Task: estimate the r²SCAN+U result for MnV5O6 [C2/m, No. 12].
Answer: heat of formation -2.09 eV atom⁻¹

Task: estimate the r²SCAN result for Cs2Cu3CdSe4 [P-4m2].
Answer: magnetic moment per atom 0.00 Bohr magnetons per atom

Task: estimate the PBE result for ScCoGa5 [P4/mmm, No. 123].
Answer: heat of formation -0.44 eV atom⁻¹

Q: What does r²SCAN+rVV10 give for strontium hexafluorotitanate [R-3, No. 148]?
A: The mean atomic volume is 15.0 Å³ per atom.

Q: What does r²SCAN+U give for KFeSb2O5 [C2]?
A: The maximum local magnetic moment is 3.72 Bohr magnetons, the saturation magnetisation μ_0M_s is 0.00 T and the E(lowest non-FM order) − E(FM) is -108 meV per magnetic atom.

Task: estimate the r²SCAN+U result for Rb5Mn6F17 [Cmmm].
Answer: maximum local magnetic moment 4.25 Bohr magnetons, saturation magnetisation μ_0M_s 0.00 T and E(lowest non-FM order) − E(FM) -27 meV per magnetic atom

Q: What does PBE give for Cs2Au3S2F [R-3m, No. 166]?
A: The calculated direct gap Eg^dir is 1.82 eV.

Q: What does r²SCAN give for Ca4U2O9 [C2/c, No. 15]?
A: The theoretical density is 5.88 g/cm^3, the energy above the convex hull of competing phases is 37 meV/atom and the E_coh is 6.43 eV atom⁻¹.

Task: estimate the r²SCAN+rVV10 result for Ba3(BO3)P [P6_3/mmc, No. 194].
Answer: calculated direct gap Eg^dir 1.94 eV

Q: What does r²SCAN give for OsReCl6 [P-31m, No. 162]?
A: The mean atomic volume is 25.2 Å³ per atom.

Task: estimate the r²SCAN+U+rVV10 result for MnSbF8 [P2_1, No. 4].
Answer: theoretical density 4.42 g/cm^3 and energy above the convex hull of competing phases 4 meV/atom

Q: What does r²SCAN give for RbTl2GaF6 [Fm-3m, No. 225]?
A: The theoretical density is 6.20 g/cm^3, the energy above the convex hull of competing phases is 38 meV/atom and the E_coh is 3.86 eV atom⁻¹.

Task: estimate the PBE result for Rb2TaF7 [P-4m2, No. 115].
Answer: magnetic moment per atom 0.00 Bohr magnetons per atom

Q: What does r²SCAN give for KMnCrTe2 [Cccm]?
A: The magnetic moment per atom is 0.00 Bohr magnetons per atom.

Task: estimate the PBE result for CrMnAs2 [P-3m1, No. 164].
Answer: heat of formation -0.18 eV atom⁻¹

Task: estimate the r²SCAN result for Zr2N2S [P63/mmc].
Answer: magnetic moment per atom 0.00 Bohr magnetons per atom

Task: estimate the r²SCAN+rVV10 result for Cs2RbCdI5 [I4/mcm, No. 140].
Answer: magnetic moment per atom 0.00 Bohr magnetons per atom

Q: What does r²SCAN with independent particles and HSE06's gap, where absorption reaches 1 per μm give for gadolinium oxyfluoride [R-3m, No. 166] (gap: HSE06, wavelength: 589, thickness: 500)?
A: The E(α = 1 μm⁻¹) is 6.39 eV.

Task: estimate the PBE result for RbIF6 [R-3, No. 148].
Answer: mean atomic volume 19.4 Å³ per atom

Q: What does r²SCAN give for Pt2NiGa [I4/mmm, No. 139]?
A: The heat of formation is -0.45 eV atom⁻¹.

Q: What does r²SCAN+rVV10 give for BrCl [P-1]?
A: The heat of formation is -0.03 eV atom⁻¹.

Task: estimate the r²SCAN result for Zn2SnGeN4 [P-42m, No. 111].
Answer: magnetic moment per atom 0.00 Bohr magnetons per atom

Q: What does r²SCAN give for TlRuO3 [R-3c, No. 167]?
A: The calculated direct gap Eg^dir is 0.92 eV.

Q: What does r²SCAN give for Co2P [Fm-3m]?
A: The theoretical density is 7.43 g/cm^3, the energy above the convex hull of competing phases is -96 meV/atom, the E_coh is 4.73 eV atom⁻¹ and the Fermi-level density of states is 0.44 per eV per atom.
Experiment gives Co2P (C23, Pnma) a density of 7.5 g/cm³.